Calculated properties

Compound; Case; Method; Remark; Final-state (screening) part of the Si 2p shift (relative to the same atom without the defect) [eV]
SiO2/Si3N4 stack; "Si atom (bonded to 2 O at 1.65 to 1.66 Å and 2 N at 1.70 to 1.71 Å; 1.6 Å from the defect's centre; 1.3 Å into the amorphous Si3N4 from the interface) at an O vacancy (charge +2; 0.2 Å into the amorphous SiO2 from the interface) in a stack"; PBEsol ΔSCF on HSE06 geometries; "atoms' shifts narrowly missed their lab check; one small model of the interface; the defect has rebonded away from its first site; the frozen core made Si's shifts 12% too large in test molecules"; -0.10